DFT results

Formula & Symmetry & System & Theory & Remark & Result \\
\hline
Ni13RuO14 & R-3 & - & r2SCAN+U & - & max. atomic moment 1.66 μB; magnetization 0.09 T; energy change from FM to the most stable non-FM ordering -97 meV per magnetic atom \\
Ba3Si4 & No. 63 & - & DFT (r2SCAN) & - & bulk elastic modulus 35 GPa \\
Li4Sr4Sb3As & No. 6 & light: sun, lifetime: 1, gap: HSE06, bands: semilocal & HSE06, with r2SCAN's spin-orbit correction & - & computed cell absorber Eg 1.19 eV \\
ThMgSbN & No. 129 & - & r2SCAN, harmonic & - & r2SCAN-calculated lowest optical vibrational frequency at Γ (minus sign for imaginary modes) 49 cm⁻¹; r2SCAN wavenumber of the highest optical mode at Γ excluding the non-analytical term 488 cm⁻¹; lowest phonon frequency at cell-doubling wave vectors from r2SCAN (negative values denote imaginary modes) 26 cm⁻¹; wavenumber of the largest imaginary mode at the r²SCAN level (written as negative, 0 if absent) 0 cm⁻¹; highest phonon frequency calculated with r2SCAN 602 cm⁻¹; mean phonon wavenumber at the r²SCAN level 220 cm⁻¹ \\
ThTi2O6 & C2/m & - & r2SCAN+rVV10 & - & net magnetic moment μ 0.00 μ_B/atom \\
ZrZn3Al4 & No. 123 & - & DFT (r2SCAN) & - & crystallographic density Dx 5.12 g/cm^3; decomposition energy ΔEd (compound minus competing phases) 76 meV/atom; cohesive energy of the solid 3.25 eV atom⁻¹; Fermi-level density of states 0.36 per eV per atom \\
CdInO(BO3) & No. 62 & - & DFT (r2SCAN) & - & crystallographic density Dx 6.04 g/cm^3; decomposition energy ΔEd (compound minus competing phases) 2 meV/atom; cohesive energy of the solid 5.00 eV atom⁻¹ \\
AgAl7F24 & P-1 & no spin & r2SCAN0 & - & crystallographic density Dx 3.62 g/cm^3 \\
Ca2Zr3O8(001) & No. 12 & - & DFT (r2SCAN) & - & specific surface energy 0.96 J m-2 \\
InAl2As3 & No. 36 & Si_Al & the study of a defect (r2SCAN+rVV10, against HSE06's band edges) & - & ΔEf of the defect at midgap under optimal growth conditions for its formation 0.49 eV \\
CoPt3Cu(0001) & No. 160 & slab: large & DFT (r2SCAN) & - & hydrogen adsorption energy calculated with the r²SCAN functional -0.30 eV; ΔE_OOH* (r2SCAN) 4.31 eV; r2SCAN adsorption energy of H relative to that of OOH -4.61 eV \\
La3SbN & R-3m & - & DFT (r2SCAN) & - & modulus of rigidity 30 GPa; Young modulus 78 GPa \\
WMoP2N2 & No. 26 & - & hybrid DFT (HSE06) & - & enthalpy of formation -0.48 eV atom⁻¹ \\
ZnCN2 (zinc cyanamide) & No. 122 & - & a calculation of effective masses (r2SCAN on HSE06's structure, without spin-orbit coupling) & - & energy separation between the CBM and the opposite-spin conduction band edge 0.00 eV; interband spacing to the next-higher band at the electron band edge 1.06 eV; smallest separation ΔE_min to the next band for near-edge hole states 0.01 eV; hole effective mass in the lightest direction 1.12 mₑ; largest principal effective mass of holes 4.95 mₑ; absolute VBM offset between spin channels 0.00 eV \\
Ba3ScBi3 & No. 64 & H_i & the study of a defect (r2SCAN+rVV10, against HSE06's band edges) & - & ΔEf of the defect at midgap under optimal growth conditions for its formation 1.03 eV \\
Fe2Ni13Te & P4/mmm & - & DFT (r2SCAN) & - & enthalpy of formation -0.01 eV atom⁻¹ \\
Li2SiTe2Se & Cmc21 & - & the study of doping limits (r2SCAN, against HSE06's band edges) & - & n-type doping limit below the CBM 0.83 eV \\
Mo2Ni21B7 & No. 225 & - & DFT (r2SCAN) & - & crystallographic density Dx 8.75 g/cm^3; decomposition energy ΔEd (compound minus competing phases) 86 meV/atom; cohesive energy of the solid 5.24 eV atom⁻¹; Fermi-level density of states 0.81 per eV per atom \\
Fe2NiRu & Fm-3m & - & DFT (r2SCAN) & - & enthalpy of formation 0.01 eV atom⁻¹ \\
Nb2Bi2O & No. 139 & - & r2SCAN+rVV10 & - & net magnetic moment μ 0.00 μ_B/atom \\
CdS2 & Pbca & - & hybrid DFT (HSE06) & - & computed band gap 2.07 eV \\
neodymium dititanate pyrochlore & - & - & DFT (r2SCAN) & - & enthalpy of formation -3.55 eV atom⁻¹ \\
Mg2Zn(211) & No. 72 & - & DFT (r2SCAN) & - & specific surface energy 0.80 J m-2 \\
Ag3Ni2O6 & No. 193 & - & DFT (r2SCAN) & - & net magnetic moment μ 0.09 μ_B/atom \\
MgHgTe2 & P-4m2 & - & G₀W₀@r2SCAN, before the exciton & - & computed Eg (G0W0, no excitonic correction) 1.70 eV \\
Sr2MoO5 & No. 1 & - & hybrid DFT (HSE06) & - & computed lowest direct bandgap 3.62 eV; crystallographic density Dx 4.39 g/cm^3; decomposition energy ΔEd (compound minus competing phases) 45 meV/atom \\
Mn3Co4Al & No. 139 & - & DFT (r2SCAN) & - & E_form of the lowest-energy stoichiometric antisite pair -0.28 eV \\
HfV26C27 & No. 225 & - & DFT (r2SCAN) & - & enthalpy of formation -0.53 eV atom⁻¹ \\
Ag (silver) & No. 12 & - & DFT (PBEsol) & - & enthalpy of formation 0.07 eV atom⁻¹ \\
Yb4SiTe2(112) & No. 122 & - & DFT (r2SCAN) & may be polar & specific surface energy 0.71 J m-2 \\
MgZnHfO4 & No. 91 & - & r2SCAN+rVV10 & - & atomic volume 11.5 Å^3/atom \\
La3InSe6 & No. 36 & - & r2SCAN+rVV10 & - & net magnetic moment μ 0.00 μ_B/atom \\